SiO2 on Si(110), Si atom (bonded to 4 Si at 2.35 to 2.36 Å; 2.5 Å from the defect's centre; 8.4 Å into the Si from the interface) at interstitial H (charge -1; 8.2 Å into the Si from the interface) in a stack by HSE06 ΔSCF (remark: atoms' shifts narrowly missed their lab check; one small model of the interface; the frozen core made Si's shifts 12% too large in test molecules) → Si 2p binding energy shift with respect to the same atom without the defect -0.38 eV